Calculated properties

Crystal & Case & Functional & Remark & log10(k$_{∞}$/cm³ molecule⁻¹ s⁻¹) at 100 °C & log10(k$_{∞}$/cm³ molecule⁻¹ s⁻¹) at 200 °C & log10(k$_{∞}$/cm³ molecule⁻¹ s⁻¹) at 300 °C & log10(k$_{∞}$/cm³ molecule⁻¹ s⁻¹) at 400 °C \\
\hline
the gas-phase reaction Mo(N(CH3)2)4 + cyclo[CH2SiH2CH2SiH2] → Mo(CH2SiH2CH2SiH2N(CH3)2)(N(CH3)2)3 & second reactant: a molecular model of a carbosilane ring of two Si; surface modeled: a low-k organosilicate & transition-state theory with Eckart tunneling on PBE0-D3(BJ)//ωB97X-D3(BJ) & not checked against measurements; another of the model's groups binds in the highest saddle, which may lie too low & -25.5 & -23.6 & -22.3 & -21.3 \\
insertion reaction GeH$_{4}$ + SiCl$_{2}$ → GeH$_{3}$SiHCl$_{2}$ in the gas phase & - & transition-state theory with Eckart tunneling on PBE0-D3(BJ)//ωB97X-D3(BJ) & the same calculation in ωB97M-V missed its lab check on rates; may be far slower at low pressure & -22.1 & -20.2 & -18.8 & -17.9 \\
gas-phase ligand exchange between SnCl$_{4}$ and Al(CH$_{3}$)$_{3}$ to form Sn(CH$_{3}$)Cl$_{3}$ and Al(CH$_{3}$)$_{2}$Cl & - & transition-state theory with Eckart tunneling on PW6B95-D3(BJ)//ωB97X-D3(BJ) & not checked against measurements; overstated, as the saddle lies below the reactants & -13.9 & -14.0 & -14.1 & -14.1 \\
gas-phase reaction Hf(N(CH3)2)3Cp + SiH3OH → Hf(N(CH3)2)2(OSiH3)Cp + HN(CH3)2 & second reactant: a molecular model of a lone silanol, in its smallest model; surface modeled: silica & transition-state theory with Eckart tunneling on PW6B95-D3(BJ)//ωB97X-D3(BJ) & not checked against measurements; overstated, as the saddle lies below the reactants & -12.9 & -13.6 & -14.0 & -14.2 \\
gas-phase reaction SiCl(CH3)3 + SiF(OH)(OSiH3)2 → Si(CH3)3(OSiF(OSiH3)2) + HCl & second reactant: a molecular model of a silanol beside a fluoride; surface modeled: silica & transition-state theory with Eckart tunneling on PW6B95-D3(BJ)//ωB97X-D3(BJ) & not checked against measurements & -31.5 & -28.4 & -26.3 & -24.9 \\
addition reaction WOCl$_{4}$ + HI → W(OH)Cl$_{4}$I in the gas phase & - & transition-state theory with Eckart tunneling on PW6B95-D3(BJ)//ωB97X-D3(BJ) & not checked against measurements; may be far slower at low pressure & -25.8 & -23.3 & -21.5 & -20.3 \\
gas-phase proton-transfer reaction SiHCl$_{3}$ + N$_{2}$H$_{4}$ → SiCl$_{3}$NHNH$_{2}$ + H$_{2}$ & - & transition-state theory with Eckart tunneling on PW6B95-D3(BJ)//ωB97X-D3(BJ) & the same calculation in ωB97M-V missed its lab check on rates & -32.5 & -28.9 & -26.3 & -24.5 \\
gas-phase abstraction Cu(iPr-amd) + H → Cu(CH3CH(CH2)NC(CH3)NCH(CH3)CH3) + H2 & iPr-amd: N,N'-diisopropylacetamidinate & transition-state theory with Eckart tunneling on ωB97M-V//ωB97X-D3(BJ) & not checked against measurements; the pair may be trapped as a complex & -13.6 & -13.2 & -12.9 & -12.6 \\
the gas-phase reaction Mo(cyclo[CH2CHCHCHCHCHCH])(CO)2 + B(OH)(OSiH3)2 → MoH(cyclo[CH2CHCHCHCHCHCH])(OB(OSiH3)2)(CO)2 & second reactant: a molecular model of boron's hydroxyl; surface modeled: silica & transition-state theory with Eckart tunneling on PW6B95-D3(BJ)//ωB97X-D3(BJ) & not checked against measurements & -17.5 & -17.3 & -17.1 & -16.9 \\
gas-phase ligand exchange SiCl4 + Al(N(CH3)2)3 → SiCl3N(CH3)2 + Al(N(CH3)2)2Cl & - & transition-state theory with Eckart tunneling on ωB97M-V//ωB97X-D3(BJ) & not checked against measurements & -16.6 & -16.3 & -16.1 & -15.9 \\
gas-phase reaction Hf(CH3)2Cp2 + Si(O)(OSiH3)2 → Hf(OSi(OSiH3)2(cyclo[CHCHCHCHCH]))(CH3)2Cp & second reactant: a molecular model of a silanone, which is an Si=O; surface modeled: silica & transition-state theory with Eckart tunneling on ωB97M-V//ωB97X-D3(BJ) & not checked against measurements; overstated, as the saddle lies below the reactants & -14.9 & -15.2 & -15.5 & -15.6 \\
homogeneous gas reaction in which RhCl(PF₃)₂ oxidatively adds CH₄ to afford RhH(CH₃)Cl(PF₃)₂ & - & transition-state theory with Eckart tunneling on PBE0-D3(BJ)//ωB97X-D3(BJ) & the same calculation in ωB97M-V missed its lab check on rates; part of the path wasn't followed, so the barrier may be higher; may be far slower at low pressure & -21.0 & -19.3 & -18.1 & -17.3 \\